First-principles data

lead(II) oxide (P2_12_12_1, no. 19) by DFT-HSE06 => formation energy -0.98 eV/atom; vs experiment: PbO (phase not stated): formation enthalpy -217.86 kJ/mol, or -1.129 eV/atom (298 K)
Ga2AlP3 (Cc, no. 9), (010) facet, 11.6 Å film by DFT-r2SCAN => electron affinity 4.19 eV
Ni2AuIn2 (P3m1, no. 156), Pt_Au center (6-fold site), 1 in 6 by DFT-r2SCAN => lattice constant a 4.296 Å, lattice constant c 10.54 Å, mean distance from the doped site to its 6 nearest neighbours 2.577 Å, change in volume per atom -0.596 %
Ga2Al3N2P3 (P1, no. 1), Ge_Al center (site 2 of 3), 1 in 9 by DFT-HSE06 (remark: doubtful: it includes the strain energy of another functional's geometry) => substitution energy 2.47 eV
Rb3MgH5 (I4/mcm, no. 140), Ga_Mg center, 1 in 4 by MACE-MPA-0 (machine-learned potential) => substitution energy 0.41 eV
BaTiAs2O8 (P-3, no. 147) by DFT-PBEsol => formation energy -2.14 eV/atom
YTi2Pd9 (P4/mmm, no. 123), Y_Pd^0 center (site 3 of 4), 24-atom cell by DFT-r2SCAN => density of states within about 0.4 eV of the Fermi level 0.449 states/eV per atom
Mg3Cd2Zn3O8 (Pm, no. 6), V_Cd^0 center (site 2 of 2), 32-atom cell by HLE16 => net spin moment of the cell 2 μB, largest spin moment on one atom 0.679 μB
Y4FeGe8 (Pmm2, no. 25) by DFT-r2SCAN => lattice constant a 3.949 Å, lattice constant b 4.104 Å, lattice constant c 16.48 Å
MoGe11N16 (P2/m) by PBEsol+DMFT => largest lasting moment of a d shell in the paramagnet 1.719 μB, largest instantaneous moment of a d shell 2.173 μB
Na3ScF6 (P21/c), (001) surface, 12.2 Å film by DFT-PBEsol => theoretical smallest direct gap 6.386 eV
CaY3 (P6_3/mmc, no. 194), (10-10) facet, 12.6 Å film by DFT-HSE06 (remark: doubtful: it includes the strain energy of another functional's geometry) => surface energy 0.70 J/m2